First-principles data

* crystalline germanium (Fd-3m) doped to 1.4×10²¹ cm⁻³ with substitutional sulfur (3.12 atomic percent), periodic array of neutral dopants, at the undoped r2SCAN lattice, no spin-orbit coupling, conduction band edge taken at L: TASK on r²SCAN geometries (remark: not checked against measurements; its carriers are neither clearly free nor bound) energy of the conduction valley at Γ relative to the band edge (undoped host) -0.077 eV, energy of the conduction valley at 0.81 of the way from Γ to X relative to the band edge (undoped host) 0.439 eV